Computed values

methylated a-SiO$_2$ (SiOCH model) with 2.8 Si-CH$_3$ and 1.4 OH per nm², MoO2Br2 adsorbed, 1.45 nm² periodic slab model by r2SCAN+rVV10 (remark: one patch of a glass that a learned potential made; the slab may have a lower form) -> adsorption-induced dipole moment per cell, positive if its positive end points away from the surface -0.03 e Å, adsorption-energy ZPE correction 0.03 eV, adsorption entropy from harmonic vibrational frequencies at 250 °C and 1 bar -183 J/(mol K)